Within r²SCAN, an O atom (bonded to 1 In and 3 Zn; 2.98 Å from the defect) at an O vacancy (charge +2; the missing O was bonded to 1 In, 1 Ga and 1 Zn; nearest metals Zn at 2.3 Å, Zn at 2.8 Å, Ga at 3.0 Å, Ga at 3.0 Å and In at 3.2 Å) in a-InGaZnO₄ model prepared by cooling at 3 K/ps (remark: not checked against measurements; a learned potential made the glass; without the cell's charged background, about 0.2 eV higher per unit of positive charge; with the core hole its sign may differ) is found to have an initial-state chemical shift of the O 1s binding energy from its mean in the defect-free film of 0.48 eV and an initial-state O 1s core-level binding energy shift relative to the same atom in the defect-free structure of 0.25 eV.